Calculated properties

According to DFT (r2SCAN), an O atom (bonded to 1 Ga and 2 Zn; 2.49 Å from the defect) at an O vacancy (charge 0; the missing O was bonded to 2 Ga and 1 Zn; nearest metals Ga at 1.7 Å, Ga at 1.8 Å, Zn at 1.9 Å, Zn at 2.9 Å and Zn at 3.6 Å) in InGaZnO$_{4}$ in a low-density amorphous state at 5.24 g/cm³ (remark: not checked against measurements; a learned potential made the glass; with the core hole its sign may differ) has an initial-state O 1s binding-energy shift (relative to its element's mean in the defect-free film) of -0.03 eV and an initial-state O 1s binding-energy shift (relative to the same atom without the defect) of 0.21 eV.